Computed values

Within r2SCAN meta-GGA, a substitutional molybdenum impurity at the aluminum site in AlAs (q = +1, spin state 2S = 2) is found to have an isotropic on-site force constant of Mo of 14.3 eV/Å².

Within DFT (PBEsol), interstitial Mo in wurtzite AlN (P63mc) (neutral) (remark: from a small supercell, whose images affect the defect strongly) is found to have a minimum principal value of the onsite force-constant tensor Φii of the molybdenum atom of 28.2 eV/Å², an intermediate principal on-site spring constant k_mid of molybdenum of 49.1 eV/Å² and an on-site force constant of Mo along the stiffest direction of 49.1 eV/Å².

Within HSE06 hybrid DFT, molybdenum at a substitutional site in Si (uncharged, 2 unpaired e⁻) (remark: from a small supercell, whose images affect the defect strongly) is found to have an isotropic on-site force constant of Mo of 13.5 eV/Å².

Molybdenum at an interstitial site in GaAs (charge state q = 0) was studied in DFT (PBEsol) (remark: from a small supercell, whose images affect the defect strongly; the force constants are rough), where its isotropic on-site force constant of Mo equals 10.2 eV/Å².

A substitutional molybdenum impurity at the gallium site in GaN (q = +1, spin state 2S = 2) was studied in r2SCAN meta-GGA, where its minimum principal value of the onsite force-constant tensor Φii of the molybdenum atom equals 18.6 eV/Å², its intermediate principal on-site spring constant k_mid of molybdenum equals 23.8 eV/Å² and its on-site force constant of Mo along the stiffest direction equals 23.8 eV/Å².